{"formula": "one H2 molecule on free-standing monolayer 1H-MoS2 with one Mo vacancy", "xc": "RPBE-D3(0) on r2SCAN+rVV10 geometries", "remark": "r2SCAN+rVV10 missed its lab check on the few such cases measured; one such state, which may not be the lowest", "energy relative to the free gas (dissociated and chemisorbed) [eV]": -0.87}